First-principles data

Compound; Case; Theory; Remark; Result
bcc Mo Σ19 (116)[1-10] symmetric tilt grain boundary containing Sc; one solute atom per 0.61 nm²; DFT (r2SCAN); only its sign was checked against measurements; "Rice-Wang ΔW_sep per solute, no solute migration to a better surface site after cleavage (< 0 embrittling) 0.40 eV; change in work of separation per area, solute retained at the site exposed by cleavage 0.10 J m-2"
Sb at the coincidence boundary between Mo (110) and Ru (0001); one solute atom per 1.05 nm², matched at 15:16 surface cells, rotated by 24.7°, Ru strained by 3% and 0.9%; RPBE; "the same calculation in r2SCAN missed its lab check; an idealized interface, with no sites tried inside the Ru"; Rice-Wang ΔW_sep per solute, solute retained on the cleaved Mo surface (< 0 embrittling) -2.10 eV
sulfur substituting for silicon at the coincidence interface of B20-structure CoSi(001) with body-centered cubic tantalum (110); one solute atom per 1.15 nm², matched at 6:15 surface cells, rotated by 1°, Ta strained by 2.7% and -3.2%; RPBE; "the same calculation in r2SCAN missed its lab check; an idealized interface, with no sites tried inside the Ta; the interface was relaxed in a higher electronic state; the host has moments that may be an artifact; the conductor would break within itself first"; ΔW_sep per solute atom (Rice-Wang), solute on the CoSi fracture surface, negative for embrittlement -0.69 eV
substitutional Cu on the Sc site at the Al3Sc(111)/Ru(0001) coincidence interface; one solute atom per 0.87 nm², matched at 3:13 surface cells, rotated by 16.1°, Ru strained by 2.7% and 2.7%; DFT (r2SCAN); "this method missed its lab check; an idealized interface, with no sites tried inside the Ru; the conductor would break within itself first"; "Rice-Wang ΔW_sep per solute, solute retained on the cleaved Ru surface (< 0 embrittling) 1.92 eV; ΔW_sep (solute on the Ru fracture surface) 0.35 J m-2"
Si at the coincidence boundary between Ir (111) and Ti (0001); one solute atom per 1.02 nm², matched at 16:13 surface cells, rotated by 13.9°, Ti strained by 2.7% and 2.7%; DFT (r2SCAN); "this method missed its lab check; an idealized interface, with no sites tried inside the Ti; the interface's composition is only metastable; a lower structure may exist; the conductor would break within itself first"; "Rice-Wang ΔW_sep per solute, solute retained on the cleaved Ir surface (< 0 embrittling) -0.77 eV; ΔW_sep (solute on the Ir fracture surface) -0.12 J m-2"
interstitial O at the Si-terminated CoSi2(111) ∥ N-terminated WC-prototype TaN(0001) coincidence interface; one solute atom per 0.86 nm², matched at 7:12 surface cells, rotated by 10.9°, TaN strained by -2.2% and -2.2%; DFT (r2SCAN); "this method missed its lab check; an idealized interface, with no sites tried inside the TaN; a lower structure may exist; the clean interface may be only metastable; the fracture surfaces are metastable; a lower, rearranged form isn't counted; the conductor would break within itself first"; "ΔW_sep per solute atom (Rice-Wang), solute on the TaN fracture surface, negative for embrittlement -0.23 eV; ΔW_sep (solute on the TaN fracture surface) -0.04 J m-2"
C substituting for Si at the metastable form of the coincidence interface of Si-terminated NiSi2(111) with N-terminated TiN(111); one solute atom per 0.88 nm², matched at 7:12 surface cells, rotated by 10.9°, TiN strained by -2.8% and -2.8%; DFT (PBEsol); "the same calculation in r2SCAN missed its lab check; an idealized interface, with no sites tried inside the TiN; the clean interface may be only metastable; the conductor would break within itself first; the fracture surfaces are metastable"; ΔW_sep per solute atom (Rice-Wang), solute on the NiSi2 fracture surface, negative for embrittlement 0.13 eV
Co substituting for Ni at the NiAl(110)/Ta-terminated WC-type TaN(0001) coincidence interface; one solute atom per 1.51 nm², matched at 13:20 surface cells, rotated by 16.1°, TaN strained by 1.5% and -0.6%; DFT (PBEsol); "the same calculation in r2SCAN missed its lab check; an idealized interface, with no sites tried inside the TaN; the conductor would break within itself first"; ΔW_sep per solute atom (Rice-Wang), solute on the TaN fracture surface, negative for embrittlement 1.12 eV
Ti at the coincidence interface of Mo(110) with Ti(0001); one solute atom per 1.05 nm², matched at 15:14 surface cells, rotated by 0.4°, Ti strained by 1.4% and -0.6%; DFT (PBEsol); "the same calculation in r2SCAN missed its lab check; an idealized interface, with no sites tried inside the Ti; the partner has distorted; a lower, rearranged form isn't counted"; Rice-Wang ΔW_sep per solute, solute retained on the cleaved Mo surface (< 0 embrittling) -0.26 eV
P substituting for Cu at the coincidence interface of Al-terminated θ-CuAl2(001) with Ti(0001); one solute atom per 1.08 nm², matched at 3:15 surface cells, rotated by 15°, Ti strained by 0.1% and -3.6%; DFT (r2SCAN); "this method missed its lab check; an idealized interface, with no sites tried inside the Ti; the partner has distorted; the host has moments that may be an artifact; the interface was relaxed in a higher electronic state; the conductor would break within itself first; the fracture surfaces are metastable"; "ΔW_sep per solute atom (Rice-Wang), solute on the CuAl2 fracture surface, negative for embrittlement 0.73 eV; ΔW_sep (solute on the CuAl2 fracture surface) 0.11 J m-2"
Mo_Ti at the (113) twin boundary in C54 TiSi2; one solute atom per 0.72 nm², with a the shortest axis and c the longest; DFT (PBEsol); "not checked against measurements; the fracture surfaces are metastable"; Rice-Wang ΔW_sep per solute, no solute migration to a better surface site after cleavage (< 0 embrittling) 0.37 eV
Pb at the Cu(111)/β-Si3N4(0001) coincidence interface; one solute atom per 0.50 nm², matched at 9:1 surface cells, rotated by 0°, Si3N4 strained by -0.3% and -0.3%; DFT (r2SCAN); "this method missed its lab check; an idealized interface, with no sites tried inside the Si3N4; the conductor would break within itself first; the fracture surfaces are metastable"; "Rice-Wang ΔW_sep per solute, solute retained on the cleaved Cu surface (< 0 embrittling) -1.81 eV; ΔW_sep (solute on the Cu fracture surface) -0.58 J m-2"
Ta at the coincidence interface of Rh(111) with Si-terminated 3C-SiC(111); one solute atom per 0.75 nm², matched at 4:3 surface cells, rotated by 30°, SiC strained by 0.7% and 0.7%; DFT (r2SCAN); "this method missed its lab check; an idealized interface, with no sites tried inside the SiC; the conductor would break within itself first"; "Rice-Wang ΔW_sep per solute, solute retained on the cleaved Rh surface (< 0 embrittling) -0.31 eV; ΔW_sep (solute on the Rh fracture surface) -0.07 J m-2"
Ge at the coincidence interface of Cu(111) with Si-terminated 3C-SiC(111); one solute atom per 0.72 nm², matched at 13:9 surface cells, rotated by 13.9°, SiC strained by -1.4% and -1.4%; DFT (r2SCAN); "this method missed its lab check; an idealized interface, with no sites tried inside the SiC; the conductor would break within itself first; includes a transfer of charge that parted faces wouldn't have"; "ΔW_sep per solute atom (Rice-Wang), solute on the SiC fracture surface, negative for embrittlement -1.01 eV; ΔW_sep (solute on the SiC fracture surface) -0.22 J m-2"
substitutional Zn on the Ir site at the Σ3 (112)[1-10] symmetric tilt grain boundary of CsCl-type IrAl; one solute atom per 0.88 nm²; DFT (r2SCAN); not checked against measurements; "Rice-Wang ΔW_sep per solute, most favorable free-surface site on either side of the fracture (< 0 embrittling) -1.56 eV; ΔW_sep (solute at its lowest-energy fracture-surface site) -0.28 J m-2; ΔE_seg,surf vs substitutional site in bulk IrAl, most stable site on either fracture surface, negative if bound -2.43 eV"
tin at the Σ5 (310)[001] symmetric tilt grain boundary in fcc iridium; one solute atom per 0.94 nm²; DFT (r2SCAN); only its sign was checked against measurements; "Rice-Wang ΔW_sep per solute, no solute migration to a better surface site after cleavage (< 0 embrittling) -1.34 eV; change in work of separation per area, solute retained at the site exposed by cleavage -0.23 J m-2"